Calculated properties

According to spin-polarised G₀W₀@r²SCAN (with r²SCAN+U's spin-orbit coupling added), BaCrTeO₆ [#5] (start: r²SCAN) has a band gap by G0W0 from r2SCAN with spin-orbit coupling of 2.42 eV, a splitting of the conduction edge between the spins by G0W0 from r2SCAN with spin-orbit coupling of 0.00 eV and a margin from the conduction edge up to the lowest empty d level by G0W0 from r2SCAN with spin-orbit coupling of 0.00 eV.